Computed values

Q: What does RPBE//rev-vdW-DF2 give for a layer of adsorbed CO on the Al/Cu-terminated (101) facet of θ-CuAl₂ (surface cell area 1.41 nm²) (remark: not checked against measurements; the surface itself rearranges; at best metastable in rev-vdW-DF2; a forced packing, past saturation)?
A: The average E_ads at 17.1 adsorbates/nm², negative for exothermic adsorption is 0.24 eV.